crystal, system, functional, remark, log10 of an upper bound on the high-pressure rate constant in s⁻¹ (200 °C), log10 of an upper bound on the high-pressure rate constant in s⁻¹ (300 °C), log10 of an upper bound on the high-pressure rate constant in s⁻¹ (400 °C)
gas-phase reaction Rh(Me-amd)3 → Rh(Me-amd)2 + Me-amd, "Me-amd: N,N'-dimethylacetamidinato", a collision-limit estimate on ωB97M-V//PBE0-D3(BJ), not checked against measurements, -5.1, -0.5, 2.7
the gas-phase reaction InCl2(NCO) → InCl2 + NCO, -, a collision-limit estimate on ωB97M(2)//PBE0-D3(BJ), not checked against measurements, -20.2, -13.5, -8.7
the gas-phase reaction Fe(acac)2 → Fe(acac) + acac, acac: acetylacetonato, a collision-limit estimate on ωB97M-V//PBE0-D3(BJ), not checked against measurements; spin-contaminated; a ground state's spin is unsure, -31.3, -22.2, -15.8
gas-phase reaction AsFCl2 → AsCl2 + F, -, a collision-limit estimate on CCSD(T)//PBE0-D3(BJ), not checked against measurements, -30.6, -22.3, -16.5
gas-phase reaction InMe2(NEtMe) → InMe2 + NEtMe, -, a collision-limit estimate on ωB97M(2)//PBE0-D3(BJ), not checked against measurements, -10.2, -5.0, -1.3
gas-phase reaction GaMe2(hmds) → GaMe2 + hmds, hmds: bis(trimethylsilyl)amido, a collision-limit estimate on r²SCAN-D4//PBE0-D3(BJ), not checked against measurements, -20.8, -13.6, -8.5
gas-phase reaction InMe2(OiPr) → InMe2 + OiPr, -, a collision-limit estimate on ωB97M-V//PBE0-D3(BJ), not checked against measurements, -18.1, -11.5, -6.9
the gas-phase reaction ZnCl(NEt2) → Zn(NEt2) + Cl, -, a collision-limit estimate on CCSD(T)//PBE0-D3(BJ), not checked against measurements, -33.2, -24.4, -18.2
the gas-phase reaction ZrCpCl3 → ZrCl3 + Cp, -, a collision-limit estimate on ωB97M-V//PBE0-D3(BJ), not checked against measurements, -24.8, -16.9, -11.4
the gas-phase reaction ZrCl(NMe2)3 → ZrCl(NMe2)2 + NMe2, -, a collision-limit estimate on PBE0-D3(BJ), not checked against measurements, -19.7, -12.8, -7.9
gas-phase reaction NbOF3 → NbOF2 + F, -, a collision-limit estimate on ωB97M-V//PBE0-D3(BJ), not checked against measurements, -48.3, -36.8, -28.7
gas-phase reaction Sb(vinyl)Cl2 → SbCl2 + vinyl, -, a collision-limit estimate on CCSD(T)//PBE0-D3(BJ), not checked against measurements, -11.5, -6.2, -2.5
gas-phase reaction GaPhCl2 → GaCl2 + Ph, -, a collision-limit estimate on PBE0-D3(BJ), not checked against measurements, -18.6, -11.9, -7.2
the gas-phase reaction TaF4(NMe2) → TaF3(NMe2) + F, -, a collision-limit estimate on PBE0-D3(BJ), not checked against measurements, -45.4, -34.5, -26.7
the gas-phase reaction Ni(dmp)2 → Ni(dmp) + dmp, dmp: 3-dimethylaminopropyl, a collision-limit estimate on CCSD(T)//PBE0-D3(BJ), not checked against measurements; the program warned about an electronic state, -15.4, -8.7, -4.0
gas-phase reaction Rh(hfac)3 → Rh(hfac)2 + hfac, hfac: hexafluoroacetylacetonato, a collision-limit estimate on ωB97M-V//PBE0-D3(BJ), not checked against measurements, -9.8, -4.2, -0.2